Formula, Symmetry, Case, Method, Result
Al8As3Sb5, "R3m, No. 160", at 4 GPa, r2SCAN, calculated VBM–CBM gap 0.82 eV
Al4Ga2AsSb5, "P3m1, No. 156", -, r2SCAN, unit-cell parameter a 4.306 angstrom; lattice constant c 21.05 angstrom; mass per unit volume 4.573 g cm⁻³; mean distance to the closest neighbouring atom 2.613 angstrom
Sn2CoRhBa, "P4/nmm, No. 129", -, PBEsol+DMFT, long-time d-shell moment in the paramagnet (maximum over sites) 0.456 Bohr magnetons; maximum equal-time d-shell moment 1.448 Bohr magnetons; ratio of the quasiparticle effective mass to the band mass 1.410
AlCdPS, "R3m, No. 160", -, PBEsol, electron effective mass 0.17 m_0
NbTa3O10, "Cm, No. 8", -0.8% biaxial strain in the (001) plane, vdW-DF3-opt2, calculated smallest valence-to-conduction band gap at the same k-point 2.166 eV
weberite-type NbLa3O7, "Pnma, No. 62", -, r²SCAN+SOC, harmonic mean of the directional hole effective masses 2.701 m_0
Hg2Ge2PAs3, C2, -0.5% biaxial strain in the (001) plane, PET-OMat-S (machine-learned potential), cell volume per atom 25.6 Å3/atom
Al6NiCo, "R3m, No. 160", -, r2SCAN, net magnetization 0.23 μB per atom